Compound, Case, Theory, Remark, "EB(Cl 2p3/2) − EB(Cl 2p3/2, Cl bonded to W in WCl6 gas) [eV]"
"hydroxylated monoclinic HfO2(-111) surface (2.3 terminal OH/nm², 2.3 bridging OH/nm²)", "Cl atom (bonded to W) of intact adsorbed WCl6, coverage = 0.76/nm2", HSE06 ΔSCF on r2SCAN+rVV10 geometries, "not checked against measurements; at best metastable, as a reacted form is lower; a bond of the surface opens; less sure, as electrons probably drifted into a level that the hole pulls down", -2.01